When the reaction [C8H17S]* + Ru(EtCp)2 → EtCp* + [C8H17S]Ru(EtCp) (Ru(EtCp)2 = bis(ethylcyclopentadienyl)ruthenium) at a full inhibitor layer of 1-octanethiol (bound by OctSH → C8H17S* + ½ H2; 6.1 per nm²), less one molecule per cell, on Cu (111), bare (lateral cell area 1.48 nm², under 10 Pa of gas) is calculated with transition-state theory on optB88-vdW//r2SCAN+rVV10 (remark: not checked against measurements; a higher saddle may lie on the way; an inhibitor lifts off the surface, over an unknown barrier; from a constrained structure, not a true saddle; includes a rearrangement of the surface; the top may be a constrained point on the way into the layer; with estimated vibrations), the log10 of the net rate per site in s⁻¹, ignoring competing reactions (150 °C) is -37.0, the log10 of the net rate per site in s⁻¹, ignoring competing reactions (250 °C) is -29.1 and the log10 of the net rate per site in s⁻¹, ignoring competing reactions (350 °C) is -23.6. We ran transition-state theory on r2SCAN+rVV10 on the reaction O-H* + InCp → O-In* + CpH (InCp = (cyclopentadienyl)indium) on a-SiO₂ with a surface OH coverage of 4.1 per nm² (lateral cell area 1.45 nm², under 10 Pa of gas) (remark: this method missed its lab check on sticking probabilities; one patch of a glass that a learned potential made; the adsorbed and transition states count from slightly different forms of the surface; the slab has a lower form) and found that its log10 of the net rate per site in s⁻¹, ignoring competing reactions (150 °C) is 1.6, its log10 of the net rate per site in s⁻¹, ignoring competing reactions (250 °C) is 1.5, its log10 of the net rate per site in s⁻¹, ignoring competing reactions (350 °C) is 1.4 and its log10 of the net rate per site in s⁻¹, ignoring competing reactions (450 °C) is 1.4. We ran transition-state theory on optB88-vdW//r2SCAN+rVV10 on the reaction CF3COOH → C2O2F3* + H* on amorphous Si3N4 with 4.3 NH2 and 4.3 NH per nm² (1.16 nm² cell, gas at 10 Pa) (remark: r2SCAN+rVV10 missed its lab check on sticking probabilities; its edge-sharing tetrahedra may be unusually reactive; no saddle was found; one patch of a glass that a learned potential made; the product can fall back, so it assumes a further step that takes 1 s; the slab has a lower form) and found that its log10 of the net rate per site in s⁻¹, ignoring competing reactions (150 °C) is 3.3, its log10 of the net rate per site in s⁻¹, ignoring competing reactions (250 °C) is 0.1, its log10 of the net rate per site in s⁻¹, ignoring competing reactions (350 °C) is -2.1 and its log10 of the net rate per site in s⁻¹, ignoring competing reactions (450 °C) is -3.7. When the reaction nPrCOOH → C4H7O2* + H* (by C-H scission; nPrCOOH = butanoic acid) on Ru (0001), bare (lateral cell area 1.01 nm², under 10 Pa of gas) is calculated with transition-state theory on rev-vdW-DF2//r2SCAN+rVV10 (remark: this method missed its lab check on sticking probabilities; assumes that the H is carried off), the log10 of the net rate per site in s⁻¹, ignoring competing reactions (150 °C) is 4.4, the log10 of the net rate per site in s⁻¹, ignoring competing reactions (250 °C) is 4.4, the log10 of the net rate per site in s⁻¹, ignoring competing reactions (350 °C) is 4.3 and the log10 of the net rate per site in s⁻¹, ignoring competing reactions (450 °C) is 4.0. When the reaction O-H* + HfCl4 → O-HfCl3* + HCl at a full inhibitor layer of aniline (bound by aniline + OH* → C6H6N* + H2O; 4.5 per nm²), less one molecule per cell, on a-Al₂O₃ with a surface OH coverage of 7.2 per nm² (lateral cell area 1.11 nm², under 10 Pa of gas) is calculated with transition-state theory on HSE06-D3(BJ)//r2SCAN+rVV10 (remark: not checked against measurements; a higher saddle may lie on the way; from a constrained structure, not a true saddle; one patch of a glass that a learned potential made; the slab has a lower form; with estimated vibrations), the log10 of the net rate per site in s⁻¹, ignoring competing reactions (150 °C) is 1.2, the log10 of the net rate per site in s⁻¹, ignoring competing reactions (250 °C) is 3.4 and the log10 of the net rate per site in s⁻¹, ignoring competing reactions (350 °C) is 4.0. We ran transition-state theory on ωB97M-V//r2SCAN+rVV10 on the reaction [C4H9O]* + Ru(tmm)(CO)3 → [C4H9O]Ru(tmm)(CO)2* + CO (Ru(tmm)(CO)3 = tricarbonyl(trimethylenemethane)ruthenium) at a full inhibitor layer of butanal (bound by butanal + H* → C4H9O*; 3.0 per nm²) on monoclinic ZrO₂(-111), hydroxylated (4.5 bridging OH per nm²) (lateral cell area 1.33 nm², under 10 Pa of gas) (remark: not checked against measurements; an unconfirmed saddle; the separated products may be too high; with estimated vibrations) and found that its log10 of the net rate per site in s⁻¹, ignoring competing reactions (150 °C) is -14.8, its log10 of the net rate per site in s⁻¹, ignoring competing reactions (250 °C) is -12.0 and its log10 of the net rate per site in s⁻¹, ignoring competing reactions (350 °C) is -10.2. We ran transition-state theory on r2SCAN+rVV10 on the reaction Mo(NtBu)2(NMe2)2 → Mo(NtBu)2(NMe2)* + NMe2* (Mo(NtBu)2(NMe2)2 = bis(tert-butylimido)bis(dimethylamido)molybdenum) at a full inhibitor layer of aniline (bound by aniline → C6H6N* + ½ H2; 2.0 per nm²), less one molecule per cell, on W (110), bare (lateral cell area 1.48 nm², under 10 Pa of gas) (remark: not checked against measurements; with estimated vibrations) and found that its log10 of the net rate per site in s⁻¹, ignoring competing reactions (150 °C) is 4.2, its log10 of the net rate per site in s⁻¹, ignoring competing reactions (250 °C) is 4.1 and its log10 of the net rate per site in s⁻¹, ignoring competing reactions (350 °C) is 4.1. When the reaction Si-H* + Hf(NMe2)4 → Si-Hf(NMe2)3* + HNMe2 (Hf(NMe2)4 = tetrakis(dimethylamido)hafnium) at a full inhibitor layer of butylphosphonic acid (bound by BuPO3H2 + H* → PC4H10O3* + H2; 5.1 per nm²) on H-passivated Si(100)-2×1 with each dimer atom bonded to one H (lateral cell area 1.18 nm², under 10 Pa of gas) is calculated with transition-state theory on optB88-vdW//r2SCAN+rVV10 (remark: not checked against measurements; a surface atom is drawn up, over an unknown barrier; from a constrained structure, not a true saddle; its electronic state is in doubt; other bonds change too; the final products' energy is unknown; with estimated vibrations), the log10 of the net rate per site in s⁻¹, ignoring competing reactions (150 °C) is -67.4, the log10 of the net rate per site in s⁻¹, ignoring competing reactions (250 °C) is -55.6 and the log10 of the net rate per site in s⁻¹, ignoring competing reactions (350 °C) is -47.5. When the reaction Ge-H* + SiH3Me → Ge-SiH2Me* + H2 (SiH3Me = methylsilane) on hydrogen-passivated Si₀.₅Ge₀.₅(100)-(2×1) surface with a single H on every dimer atom (lateral cell area 1.22 nm², under 10 Pa of gas) is calculated with transition-state theory on HSE06-D3(BJ)//r2SCAN+rVV10 (remark: r2SCAN+rVV10 missed its lab check on sticking probabilities; one random arrangement of the alloy), the log10 of the net rate per site in s⁻¹, ignoring competing reactions (150 °C) is -17.9, the log10 of the net rate per site in s⁻¹, ignoring competing reactions (250 °C) is -14.1, the log10 of the net rate per site in s⁻¹, ignoring competing reactions (350 °C) is -11.5 and the log10 of the net rate per site in s⁻¹, ignoring competing reactions (450 °C) is -9.6. When the reaction Mo(PhEt)2 → C16H19Mo* + H* (by C-H scission, on the surface's metal atoms; Mo(PhEt)2 = bis(ethylbenzene)molybdenum) at a full inhibitor layer of acetylacetone (enol) (bound by Hacac → C5H7O2* + ½ H2; 3.4 per nm²), less one molecule per cell, on pristine (100) surface of TiN (lateral cell area 1.78 nm², under 10 Pa of gas) is calculated with transition-state theory on optB88-vdW//r2SCAN+rVV10 (remark: not checked against measurements; a product has no bond to the surface, and might desorb; assumes that the H is carried off; its electronic state is in doubt; with estimated vibrations), the log10 of the net rate per site in s⁻¹, ignoring competing reactions (150 °C) is -14.6, the log10 of the net rate per site in s⁻¹, ignoring competing reactions (250 °C) is -12.1 and the log10 of the net rate per site in s⁻¹, ignoring competing reactions (350 °C) is -10.5. When the reaction [C2H3O2]* + Ru(tmm)(CO)3 → [C2H3O2]Ru(tmm)(CO)2* + CO (Ru(tmm)(CO)3 = tricarbonyl(trimethylenemethane)ruthenium) at a full inhibitor layer of acetic acid (bound by AcOH + OH* → C2H3O2* + H2O; 4.1 per nm²) on amorphous MoO₃ with an OH density of 4.1 nm⁻², as a model of native Mo oxide (lateral cell area 1.46 nm², under 10 Pa of gas) is calculated with transition-state theory on rev-vdW-DF2//r2SCAN+rVV10 (remark: not checked against measurements; a structure isn't fully relaxed; from a constrained structure, not a true saddle; one patch of a glass that a learned potential made; the reference layer relaxed to a lower form; with estimated vibrations), the log10 of the net rate per site in s⁻¹, ignoring competing reactions (150 °C) is -17.2, the log10 of the net rate per site in s⁻¹, ignoring competing reactions (250 °C) is -14.1 and the log10 of the net rate per site in s⁻¹, ignoring competing reactions (350 °C) is -11.9. We ran transition-state theory on optB88-vdW//r2SCAN+rVV10 on the reaction O-H* + MoCl5 → O-MoCl4* + HCl at a full inhibitor layer of 3-hexyne (bound by hexyne + H* → C6H11*; 2.5 per nm²) on amorphous HfO2 with 6.7 OH per nm² (1.19 nm² cell, gas at 10 Pa) (remark: not checked against measurements; an unconfirmed saddle; one patch of a glass that a learned potential made; the adsorbed precursor is ionized, so this holds only at about one per cell; with estimated vibrations) and found that its log10 of the net rate per site in s⁻¹, ignoring competing reactions (250 °C) is -0.3, its log10 of the net rate per site in s⁻¹, ignoring competing reactions (400 °C) is -0.4 and its log10 of the net rate per site in s⁻¹, ignoring competing reactions (550 °C) is -0.5.